Simulation summary

Calculations on Ta2Rh2In (space group I4/mmm) with r²SCAN yield a D(E) averaged from about 0.4 eV below to about 0.4 eV above EF of 0.622 states/eV per atom.
Calculations on MgPt3Se8 (space group R-3m) with r²SCAN+D3(BJ) yield a D(E) averaged from about 0.4 eV below to about 0.4 eV above EF of 0.429 states/eV per atom.
With HSE06, we obtain for Zn2Hf2BiSb (space group Imma, orthorhombic) a D(E) averaged from about 0.4 eV below to about 0.4 eV above EF of 0.326 states/eV per atom and an energy of mixing ΔE_mix (reference states: ZnHfBi and ZnHfSb, both in space group P4/nmm) of 5.604 meV atom⁻¹.
With rVV10, we obtain for NiPt2Se6 (space group R-3, rhombohedral) a D(E) averaged from about 0.4 eV below to about 0.4 eV above EF of 0.418 states/eV per atom, a shear modulus (VRH average) of 29.43 GPa, a VRH-averaged elastic modulus E of 75.69 GPa, a highest Gamma-point phonon wavenumber of the calculated cell of 235.7 cm-1, an energy of mixing ΔE_mix (reference states: NiSe2 and PtSe2, both in space group P-3m1) of 10.89 meV atom⁻¹ and a Poisson's ratio (Voigt–Reuss–Hill average) of 0.286.
Calculations on Zr8Co2FeNi (space group P422) with r²SCAN yield a D(E) averaged from about 0.4 eV below to about 0.4 eV above EF of 1.050 states/eV per atom.
With optB88-vdW, we obtain for Ba2SrCa (space group Imm2, orthorhombic) a D(E) averaged from about 0.4 eV below to about 0.4 eV above EF of 1.402 states/eV per atom.
With SCAN+rVV10, we obtain for Sc4Hf2AlInC2 (space group I4/mmm, tetragonal) a D(E) averaged from about 0.4 eV below to about 0.4 eV above EF of 0.379 states/eV per atom and an energy of mixing ΔE_mix (reference states: Sc2HfInC and Sc2HfAlC, both in space group P4/mmm) of 0.675 meV atom⁻¹.
With LDA, we obtain for Ta3S (space group Pm-3n, cubic) a D(E) averaged from about 0.4 eV below to about 0.4 eV above EF of 0.497 states/eV per atom.
Calculations on Ni5Sn (space group Cmmm, orthorhombic) with AM05 yield a D(E) averaged from about 0.4 eV below to about 0.4 eV above EF of 1.372 states/eV per atom, a spin polarization P close to the Fermi level of -18.26 % and a maximum local spin moment of 0.197 μ_B.
Calculations on fluorite-type lutetium dihydride (space group Fm-3m, cubic) with PBEsol+SOC yield a D(E) averaged from about 0.4 eV below to about 0.4 eV above EF of 0.196 states/eV per atom.
With PBEsol, we obtain for Sc2BiSbSe2 (space group P4mm, tetragonal) a D(E) averaged from about 0.4 eV below to about 0.4 eV above EF of 0.450 states/eV per atom, a highest Gamma-point phonon wavenumber of the calculated cell of 246.9 cm-1 and an energy of mixing ΔE_mix (reference states: ScSbSe and ScBiSe, both in space group P4/nmm) of 1.847 meV atom⁻¹.
With HSE06, we obtain for Ag4Cu4Bi3Sb (space group P-43m, cubic) a D(E) averaged from about 0.4 eV below to about 0.4 eV above EF of 0.324 states/eV per atom, a highest Gamma-point phonon wavenumber of the calculated cell of 165.4 cm-1 and an energy of mixing ΔE_mix (reference states: AgCuSb and AgCuBi, both in space group F-43m) of -0.278 meV atom⁻¹.